Calculated properties

monoclinic hafnia, cadmium dopant on a hafnium site, charge 0 | r2SCAN (remark: such values missed their lab check, which had only other elements) | Hf 4f binding energy shift relative to defect-free bulk in the initial-state approximation (single atom 5.4 Å from the defect centre): 0.24 eV
HfSiO4 [I41/amd], F on O's site next to a vacancy of O, charge +3 | r2SCAN (remark: such values missed their lab check, which had only other elements; the frozen core may make Hf's shifts 10 to 20% too large) | Hf 4f binding energy shift relative to defect-free bulk in the initial-state approximation (single atom 3.0 Å from the defect centre): 0.82 eV | Hf 4f binding energy shift relative to defect-free bulk in the initial-state approximation (single atom 3.1 Å from the defect centre): 0.97 eV | Hf 4f binding energy shift relative to defect-free bulk in the initial-state approximation (single atom 3.6 Å from the defect centre): 0.64 eV | Hf 4f binding energy shift relative to defect-free bulk in the initial-state approximation (single atom 3.8 Å from the defect centre): 0.98 eV | Hf 4f binding energy shift relative to defect-free bulk in the initial-state approximation (single atom 4.8 Å from the defect centre): 1.20 eV